First-principles data

Compound & System & Method & Remark & C_Q (e²qQ/h) of ¹¹⁵In [MHz] \\
\hline
a-InGaZnO4 (low density, 5.24 g/cc) & In atom (bonded to 5 O; 3.97 Å from the defect) at an O vacancy (charge +2; the missing O was bonded to 2 Ga and 1 Zn; nearest metals Ga at 2.3 Å, Ga at 2.8 Å, Zn at 3.4 Å and In at 4.0 Å) & LAK on r²SCAN geometries & such values missed their lab check, which had only other elements; a learned potential made the glass & 155 \\